First-principles data

Formula  Space group  Theory  Result
BaH4Ra  Pmc2_1, orthorhombic  rev-vdW-DF2  mass per unit volume 5.31 g/cm³; signed distance to the hull of all other phases (positive above) 2 meV atom⁻¹
Rb2BaW2O8  R-3m  r²SCAN  mass per unit volume 5.59 g/cm³; crystal binding energy relative to isolated atoms 5.85 eV per atom
AcB2Ir3  C2/m, monoclinic  r²SCAN  mass per unit volume 14.00 g/cm³; crystal binding energy relative to isolated atoms 6.64 eV per atom; N(EF) 0.43 per eV per atom
spinel MgSe4Y2  -  r²SCAN  mass per unit volume 4.37 g/cm³; signed distance to the hull of all other phases (positive above) 2 meV atom⁻¹; crystal binding energy relative to isolated atoms 4.85 eV per atom
N5NaTa3  Cmcm, orthorhombic  GGA-PBE  mass per unit volume 9.81 g/cm³; signed distance to the hull of all other phases (positive above) 40 meV atom⁻¹; crystal binding energy relative to isolated atoms 6.72 eV per atom; N(EF) 0.28 per eV per atom
AuInSr  Pnma, orthorhombic  r2SCAN+rVV10  mass per unit volume 8.58 g/cm³; signed distance to the hull of all other phases (positive above) -34 meV atom⁻¹; crystal binding energy relative to isolated atoms 3.54 eV per atom; N(EF) 0.37 per eV per atom
AgCuO2  C2/m, monoclinic  r²SCAN  mass per unit volume 7.03 g/cm³; signed distance to the hull of all other phases (positive above) 28 meV atom⁻¹; crystal binding energy relative to isolated atoms 3.59 eV per atom; N(EF) 0.15 per eV per atom
GeNi4Sm  Cmmm, orthorhombic  r²SCAN  mass per unit volume 9.06 g/cm³; signed distance to the hull of all other phases (positive above) -24 meV atom⁻¹; N(EF) 0.68 per eV per atom
H5MgRb3  Immm, orthorhombic  r²SCAN  mass per unit volume 2.73 g/cm³; crystal binding energy relative to isolated atoms 2.03 eV per atom
LaPd  Cmcm  r²SCAN  mass per unit volume 7.95 g/cm³; signed distance to the hull of all other phases (positive above) -59 meV atom⁻¹; crystal binding energy relative to isolated atoms 4.86 eV per atom; N(EF) 0.71 per eV per atom
Ba3CIr  Immm, orthorhombic  r2SCAN+rVV10  mass per unit volume 5.23 g/cm³; crystal binding energy relative to isolated atoms 4.52 eV per atom; N(EF) 1.28 per eV per atom
Br2N2NbY  P2/c, monoclinic  r2SCAN+rVV10  mass per unit volume 4.68 g/cm³; crystal binding energy relative to isolated atoms 5.58 eV per atom